Calculated properties

wurtzite aluminum nitride, P dopant on an Al site, charge -1, spin 1/2, about Cs symmetry, nucleus: Al with 4 N at 1.87 to 1.94 Å, 3.09 Å from the atom with the most spin, mean of 2 alike by r2SCAN on HSE06 geometries (remark: this charge is never the stable one; the isotropic part lacks core polarization) => isotropic ²⁷Al HFCC 7.29 MHz, ²⁷Al anisotropic hyperfine constant b (A∥ = a + 2b) 0.73 MHz
sapphire (alumina), F dopant on an O site adjacent to H in an interstitial position, charge +1, spin 1/2, about C1 symmetry, nucleus: Al with 5 O at 1.86 to 1.95 Å, 1 H at 1.93 Å and 1 F at 2.03 Å, 1.93 Å from the atom with the most spin by HSE06 (remark: this charge is never the stable one; the isotropic part lacks core polarization) => isotropic ²⁷Al HFCC -20.6 MHz, ²⁷Al anisotropic hyperfine constant b (A∥ = a + 2b) 3.90 MHz